Relaxed structures from a DFT study of the recoil ejection of Cl from the surface of aminated monoclinic HfO2(001), with 3.8 bridging NH2 and 3.8 bridging OH per nm², then modified (added HCl: 1.9 per nm²)

They can include metastable forms, forms that only their symmetry keeps from distorting, and reference structures, such as a clean host or a free molecule. Many lattices were held, and may come from another functional. Learned potentials proposed many of the starting structures, and made any amorphous part.

A slab (2 Cl, 26 H, 32 Hf, 8 N and 64 O atoms), relaxed in r2SCAN with the first 40 atoms held:
132
Lattice="10.179 0 0 0 10.3684 0 0 0 27.1" pbc="T T F"
H 9.373 1.047 2
H 4.284 1.05 2.001
H 4.287 6.232 2
H 9.374 6.232 2.001
H 3.098 2.048 2.49
H 8.188 2.046 2.488
H 3.101 7.231 2.486
H 8.187 7.23 2.488
N 3.767 1.36 2.815
N 8.857 1.359 2.814
N 3.769 6.543 2.813
N 8.856 6.543 2.814
O 4.429 3.962 3.258
O 9.518 3.962 3.258
O 4.428 9.146 3.258
O 9.518 9.146 3.258
H 0.518 0.019 3.366
H 5.608 0.019 3.366
H 0.519 5.203 3.366
H 5.607 5.203 3.369
O 1.145 0.739 3.639
O 6.234 0.739 3.64
O 1.146 5.925 3.638
O 6.234 5.923 3.642
Hf 2.993 4.974 4.156
Hf 8.082 4.974 4.157
Hf 2.992 10.159 4.157
Hf 8.082 10.158 4.157
Hf 5.071 2.413 4.383
Hf 10.161 2.412 4.382
Hf 5.071 7.597 4.383
Hf 10.16 7.596 4.383
O 1.775 3.385 4.637
O 6.864 3.384 4.637
O 1.775 8.568 4.637
O 6.864 8.569 4.637
O 3.574 1.24 5.471
O 8.664 1.239 5.471
O 3.574 6.424 5.47
O 8.663 6.423 5.471
O 4.031 3.897 5.783
O 9.115 3.895 5.787
O 4.03 9.081 5.783
O 9.115 9.08 5.787
O 0.787 1.691 6.306
O 5.876 1.687 6.307
O 0.786 6.875 6.306
O 5.876 6.872 6.308
Hf 2.458 2.776 6.649
Hf 2.458 7.96 6.649
Hf 7.536 2.789 6.656
Hf 7.536 7.974 6.656
Hf 4.712 0.227 7.107
Hf 9.797 0.229 7.099
Hf 4.712 5.411 7.107
Hf 9.797 5.413 7.099
O 1.333 4.308 7.344
O 1.333 9.493 7.344
O 6.407 4.298 7.378
O 6.407 9.482 7.378
O 3.148 1.352 8.037
O 8.232 1.352 8.029
O 3.148 6.536 8.037
O 8.232 6.536 8.03
O 3.63 3.866 8.372
O 8.698 3.871 8.385
O 3.63 9.051 8.373
O 8.698 9.055 8.384
O 0.365 0.886 8.953
O 5.469 0.906 8.965
O 0.365 6.07 8.954
O 5.469 6.09 8.965
Hf 2.049 4.945 9.26
Hf 7.163 4.981 9.311
Hf 2.049 10.129 9.26
Hf 7.163 10.165 9.311
Hf 4.297 2.383 9.703
Hf 9.33 2.355 9.692
Hf 9.33 7.539 9.692
Hf 4.297 7.567 9.703
O 0.891 3.445 9.947
O 0.891 8.629 9.947
O 6.004 3.483 10.037
O 6.004 8.667 10.037
O 2.759 1.218 10.59
O 7.848 1.242 10.598
O 2.759 6.403 10.59
O 7.847 6.426 10.598
O 3.19 3.907 11.018
O 3.19 9.091 11.017
O 8.31 3.895 11.082
O 8.31 9.079 11.082
O 10.154 1.627 11.568
O 5.055 1.709 11.6
O 10.154 6.811 11.568
O 5.055 6.893 11.6
Hf 1.611 2.753 11.84
Hf 1.611 7.937 11.84
Hf 6.669 2.869 11.966
Hf 6.669 8.053 11.966
Hf 3.835 0.264 12.255
Hf 3.834 5.448 12.255
Hf 9.127 0.146 12.376
Hf 9.128 5.329 12.377
O 5.538 4.367 12.649
O 5.538 9.551 12.649
O 0.634 4.238 12.666
O 0.634 9.423 12.665
H 6.655 0.464 13.081
O 7.341 1.184 13.099
H 6.655 5.648 13.081
O 7.341 6.368 13.099
O 2.655 1.659 13.179
O 2.655 6.843 13.179
H 3.262 3.26 14.076
H 3.261 8.444 14.075
Cl 8.087 3.739 14.182
N 3.302 4.283 14.222
Cl 8.086 8.923 14.181
N 3.304 9.467 14.222
H 0.787 1.203 14.272
H 0.787 6.388 14.272
N 9.951 1.092 14.354
N 9.951 6.277 14.354
H 9.52 2.007 14.524
H 9.519 7.191 14.524
H 2.413 4.578 14.62
H 2.417 9.764 14.624
H 4.048 4.467 14.892
H 4.052 9.648 14.89
H 9.739 0.489 15.144
H 9.739 5.673 15.144
